DFT results

- diffusion of the interstitial B along the coincidence interface of tetragonal MoSi2(110) with Ti-terminated TiN(111), matched at 4:9 surface cells, rotated by 0.1°, TiN strained by 0.9% and 0.6%: PBEsol (remark: the same calculation in r2SCAN missed its lab check; an idealized interface) defect segregation energy with respect to bulk MoSi2 (negative = bound) -1.48 eV
- diffusion of the Si self-interstitial along the (103)[010] symmetric tilt grain boundary in C11b MoSi2: r²SCAN (remark: not checked against measurements) defect segregation energy with respect to bulk MoSi2 (negative = bound) -0.12 eV
- diffusion of the interstitial C along the coincidence interface of tetragonal MoSi2(110) with Ti(0001), near-coincidence match 4:9, rotated through 0.1°, Ti layer strained in plane by 2.8% and 2.5%: RPBE (remark: the same calculation in r2SCAN missed its lab check; an idealized interface; the defect probably lies lower away from the interface) defect segregation energy with respect to bulk MoSi2 (negative = bound) -4.78 eV
- diffusion of the Si self-interstitial along the coincidence interface of tetragonal MoSi2(110) with N-terminated WC-type TaN(0001), 4:9 heterointerface supercell, azimuthal angle 0.1°, misfit strain of 2.8% and 2.5% accommodated in TaN: PBEsol (remark: the same calculation in r2SCAN missed its lab check; an idealized interface) defect segregation energy with respect to bulk MoSi2 (negative = bound) -5.98 eV
- diffusion of the Si self-interstitial along the coincidence interface of tetragonal MoSi2(110) with bcc Ta(110), matched at 3:7 surface cells, rotated by 24.7°, Ta strained by 1.4% and -3.1%: PBEsol (remark: the same calculation in r2SCAN missed its lab check; an idealized interface) defect segregation energy with respect to bulk MoSi2 (negative = bound) -3.25 eV